Simulation summary

PW6B95-D3(BJ)//ωB97X-D3(BJ) gives the gas-phase ligand exchange Hf(CH3)Cl3 + Al(CH3)3 → Hf(CH3)2Cl2 + Al(CH3)2Cl (remark: not checked against measurements) a heat of reaction ΔH at 298 K of 25.3 kJ/mol. r²SCAN-D4//ωB97X-D3(BJ) gives the oxidative addition Ir(CH2CHCH2)(CO)2(g) + H2O(g) → IrH(CH2CHCH2)(OH)(CO)2(g) (remark: the same calculation in ωB97M-V missed its lab check on transition metals' reaction enthalpies) a heat of reaction ΔH at 298 K of 14.2 kJ/mol.